Computed values

At the r²SCAN level, L12 AuCu3 (Pm-3m) (+1.6% biaxial strain in the (001) plane) shows an average DOS within approximately ±0.2 eV of the Fermi level of 0.272 states/eV per atom, an elastic strain energy of 2.300 meV atom⁻¹ and a mean biaxial stress (tension positive) of 1.987 GPa.

At the GGA-PBEsol level, Mn3Pd3AsP2 (No. 174) shows a mass per unit volume of 8.219 g/cc, a nearest-neighbor distance averaged over all atoms of 2.426 Å, a unit-cell parameter a of 6.358 Å, a lattice constant c of 3.584 Å and a ⟨dNN⟩ (Pd site, 4-fold coordination) of 2.413 Å.